Simulation summary

ZrMoSi2C4 (space group P3m1), P3m1 configuration, 10% heteroatomic pairs | AM05 (remark: doubtful: it includes the strain energy of another functional's geometry) | energy measured from that of the P3m1 ordering with an unlike-pair fraction of 40% -101.6 meV/atom
In4NP2Sb (space group P3m1), P3m1 order with 20% unlike pairs | HSE06 (remark: doubtful: it includes the strain energy of another functional's geometry) | energy measured from that of the P3m1 ordering with an unlike-pair fraction of 40% -0.703 meV/atom